First-principles data

crystal, system, functional, remark, "E_t − E_V (-1/-2, ML WSe2) [eV]", "E_t − E_V (-3/-4, ML WSe2) [eV]"
Se vacancy with added 2 H near the interface of amorphous HfO2 on monolayer WSe2, 1.6 Å into the monolayer WSe2 from interface 1, HISS, one site in one model; one charge is only metastable; the same calculation in HSE06 missed its lab check, 1.88, 2.41